Computed values

[ωB97M-V//ωB97X-D3(BJ)] gas-phase electron-impact dissociative ionization AsFBr + e⁻ → Br⁺ + AsF + 2e⁻ (remark: not checked against measurements): Eth (thermochemical, 0 K) = 14.38 eV
[CCSD(T)//ωB97X-D3(BJ)] SnCl2(NH2)⁻ formation through loss of neutral NH2 in DEA to gaseous SnCl2(NH2)2 (remark: not checked against measurements): Eth (thermochemical, 0 K) = -0.33 eV
[B2GP-PLYP-D3(BJ)//ωB97X-D3(BJ)] the gas-phase dissociative ionization e⁻ + Mo(CO)2(CNMe) → Mo(CO)2⁺ + CNMe + 2 e⁻, CNMe: methyl isocyanide (remark: not checked against measurements): Eth (thermochemical, 0 K) = 9.88 eV
[CCSD(T)//ωB97X-D3(BJ)] the gas-phase ion-pair formation e⁻ + ZrCpH → ZrH⁺ + Cp⁻ + e⁻ (remark: not checked against measurements): Eth (thermochemical, 0 K) = 9.70 eV
[PBE0-D3(BJ)//ωB97X-D3(BJ)] dissociation of an isolated RhF(NH2) molecule into Rh(NH2) and F⁻ upon capture of a free electron (remark: not checked against measurements; a ground state's spin is unsure): Eth (thermochemical, 0 K) = 0.99 eV
[ωB97M-V//ωB97X-D3(BJ)] the gas-phase dissociative electron attachment e⁻ + AlCl3(PMe3) → AlCl2(PMe3) + Cl⁻ (remark: not checked against measurements): Eth (thermochemical, 0 K) = 1.81 eV
[r2SCAN-D4//ωB97X-D3(BJ)] reaction B(CF3)3(g) + e⁻ → B(CF3)2(g) + CF3⁺(g) + 2e⁻ (remark: not checked against measurements): Eth (thermochemical, 0 K) = 13.13 eV
[r2SCAN-D4//ωB97X-D3(BJ)] gas-phase electron-impact dissociative ionization WO2Br + e⁻ → O⁺ + WOBr + 2e⁻ (remark: not checked against measurements): Eth (thermochemical, 0 K) = 21.01 eV
[B2GP-PLYP-D3(BJ)//ωB97X-D3(BJ)] gas-phase dissociative electron attachment e⁻ + SnMe4 → SnMe3 + CH3⁻ (remark: not checked against measurements): Eth (thermochemical, 0 K) = 2.98 eV
[B2GP-PLYP-D3(BJ)//ωB97X-D3(BJ)] gas-phase ion-pair formation e⁻ + Zn(OH)(iPr-amd) → Zn(OH)⁻ + iPr-amd⁺ (rearranged) + e⁻, iPr-amd: N,N'-diisopropylacetamidinato (remark: not checked against measurements): Eth (thermochemical, 0 K) = 7.74 eV
[B2GP-PLYP-D3(BJ)//ωB97X-D3(BJ)] gas-phase dissociative ionization e⁻ + Ti(tBu)Cl3 → Ti(tBu)Cl2 + Cl⁺ + 2 e⁻ (remark: not checked against measurements): Eth (thermochemical, 0 K) = 17.38 eV
[PBE0-D3(BJ)//ωB97X-D3(BJ)] gas-phase dissociative electron attachment e⁻ + TeH(NHMe) → Te(NHMe)⁻ + H (remark: not checked against measurements): Eth (thermochemical, 0 K) = 0.97 eV
[ωB97M-V//ωB97X-D3(BJ)] gas-phase dissociative electron attachment e⁻ + AlCl2(OEt) → AlCl2⁻ + OEt (remark: not checked against measurements; a structure keeps a stray imaginary mode): Eth (thermochemical, 0 K) = 2.41 eV
[PBE0-D3(BJ)//ωB97X-D3(BJ)] F⁻ + SiHFI⁺ ion-pair channel of gas-phase SiHF2I under electron impact (remark: not checked against measurements): Eth (thermochemical, 0 K) = 11.00 eV
[ωB97M-V//ωB97X-D3(BJ)] the gas-phase dissociative electron attachment e⁻ + ZnEt(OiPr) → ZnEt⁻ + OiPr (remark: not checked against measurements): Eth (thermochemical, 0 K) = 2.97 eV
[B2GP-PLYP-D3(BJ)//ωB97X-D3(BJ)] gas-phase EI fragmentation WOBr4 + e⁻ → [WBr4]⁺ + O + 2e⁻ (remark: not checked against measurements): Eth (thermochemical, 0 K) = 13.81 eV